Calculated properties

Task: estimate the r²SCAN result for the (010) face of cobalt nickel silicide CoNiSi2 (Pmn21, orthorhombic) (5.1 Å film).
Answer: vacuum work function 5.01 eV

Task: estimate the PBEsol result for a neutral Pt vacancy in BaSrPt2As2 (P-3m1) (24-atom cell).
Answer: average outward movement of the atoms coordinating the defect site 0.046 Å and maximum atomic displacement in the host lattice 0.049 Å

Task: estimate the PBE+D3(BJ) result for a sheet of Hg3B2O6 (R-3c) (1 layer).
Answer: energy of cleavage 0.37 J/m^2

Task: estimate the r²SCAN result for Al substituting for As (Al_As) in As1 Nb1 Si1 (P4/nmm, tetragonal) (1 in 8).
Answer: energy of substitution 0.89 eV

Q: What does PBE give for Ti2SiO6 (C2)?
A: The ω_max(Γ) of the simulation cell is 1025 cm^-1 and the mixing energy relative to SiO2 and TiO2 in the P3121 structure is 2.544 meV/atom.

Task: estimate the PET-OMat-S (machine-learned potential) result for a neutral Cd vacancy (next to 4 Se) in Cd3SSe2 (I-4m2) (30-atom cell, from the pure elements).
Answer: defect formation enthalpy ΔHf 3.36 eV

Task: estimate the LDA result for BiSb3Te6 (Pm) (remark: doubtful: it includes the strain energy of another functional's geometry).
Answer: E_form -0.14 eV/atom

Q: What does PW91 give for Cr substituting for W (Cr_W) in Mo1 S2 Te2 W1 (P-6m2, hexagonal) (1 in 4) (remark: doubtful)?
A: The net spin magnetic moment per cell is 0.242 μB and the maximum site-projected spin moment is 0.487 μB.

Q: What does PET-MAD-S 1.6+D3(BJ) (machine-learned potential) give for ordered AlAs0.5P0.5 (P-4m2, tetragonal)?
A: The cell volume per atom is 21.4 Å^3/atom.

Task: estimate the PBE result for Bi substituting for Te (Bi_Te) in Cd1 Hg1 S1 Te1 (R3m, rhombohedral) (1 in 7) (remark: doubtful).
Answer: net spin magnetic moment per cell 0.241 μB and maximum site-projected spin moment 0.105 μB

Task: estimate the MACE-MPA-0 (machine-learned potential) result for the titanium hafnium niobium oxide TiHf2NbO8 (C2/m, monoclinic).
Answer: incompressibility 195 GPa

Task: estimate the LDA result for the (11-20) face of Al1 As1 Ga1 Sb1 (R3m, rhombohedral) (4.1 Å film).
Answer: specific surface energy 0.62 J/m^2

Q: What does LDA give for a sheet of SnBiSbTe4 (R3m) (1 layer)?
A: The ionization energy is 5.30 eV.

Q: What does PBEsol give for a (001) film of lanthanum carbide LaC2 (about 13 Å thick)?
A: The vacuum work function is 4.11 eV.

Task: estimate the r²SCAN result for the (10-10) face of Mg-Gd-Ga compound MgGdGa (P-62m, hexagonal) (6.3 Å film).
Answer: maximum site-projected spin moment 7.295 μB

Task: estimate the PBE result for the (11-20) face of Au-Cu compound AuCu3 (R-3m, rhombohedral) (5.4 Å film) (remark: doubtful: it includes the strain energy of another functional's geometry).
Answer: specific surface energy 1.52 J/m^2